hexagonal Cr6ZrGe6 (P6/mmm) was studied in HSE, where its electronic DOS in a window of about ±0.4 eV centered on the Fermi energy equals 0.468 states/eV per atom.